First-principles data

[PBEsol ΔSCF on r2SCAN+rVV10 geometries] fluorinated monoclinic HfO2(-111) surface (18.3 F/nm²), surface Hf atom (bonded to 3 O and 4 F, and to O of the adsorbate; 2.2 Å below the adsorbate-free surface's top heavy atom) beside intact adsorbed Mo(CO)6, coverage 0.76 per nm² (remark: its lab check passed, but had no case like this; the surface is metastable, as it has a lower form; its calibration, in a metal, may not carry over; a bond of the surface opens; less sure, as electrons probably drifted into a level that the hole pulls down; less sure for a transition metal in a compound): core-level Hf 4f7/2 binding energy (from the vacuum level of the adsorbate-free surface, calibrated to one measured line) = 24.22 eV